crystal; space group; method; reflectance at a wavelength of 450 nm [%]; reflectance at a wavelength of 550 nm [%]; reflectance at a wavelength of 633 nm [%]; reflectance at a wavelength of 650 nm [%]
Ir2YGe2; I4/mmm, tetragonal; DFT (r2SCAN); 44; 43; 48; 49
Bi3Zr10Sb3; P-62m, hexagonal; DFT (r2SCAN); 45; 46; 53; 55